Q: What does r2SCAN+rVV10 give for wurtzite AlN with 8.33% Zn and 8.33% Hf on the cation sublattice ((0001) film, -2% biaxial strain, Al40Zn4Hf4N48 SQS cell, homogeneous polarization switching via the h-BN-like structure)?
A: The mean anion shift relative to the cation sublattice is 1.231 Å and the mean effective charge of an anion over its switching displacement is -2.92 e.

Task: estimate the r2SCAN on r2SCAN+rVV10 geometries result for an F atom (bonded to B; one of 2 alike) of intact adsorbed BF3 on clean anatase TiO2(101) (coverage = 0.86/nm2).
Answer: F Bader charge (ground state) -0.83 e, Bader charge on core-ionised F, counting the hole's positive charge 0.01 e and adsorbate's uptake of Bader electrons in response to core ionisation (overstates the charge transfer) 0.13

Task: estimate the DD-r2SCAN result for Mg on Hf's site next to Nb on Hf's site in monoclinic HfO2 (P21/c) (in its lowest form at each charge) (remark: its two charges lie on unlike sites or axes; not checked against measurements).
Answer: ε(2-/-) − Ev 4.69 eV, pressure coefficient of the (-1/-2) transition level relative to the valence band maximum 32 meV/GPa and linear pressure coefficient of E_CBM − ε(-1/-2) -24 meV/GPa

Task: estimate the rev-vdW-DF2 result for the reaction Co(iPr-amd)2* → Co(iPr-amd)* + iPr-amd* on Co/Si-terminated CoSi(100) precovered with 5.1 Cl per nm² (1.56 nm² cell, iPr-amd: N,N'-diisopropylacetamidinate) (remark: this method missed its lab check on clean surfaces' barriers; the surface itself rearranges; the layer rearranges into a higher form than its reference, and a lower one may exist; a lower path may have been missed; no saddle was found on the path).
Answer: highest energy on the proposed pathway, relative to the vapor-phase reactant -0.33 eV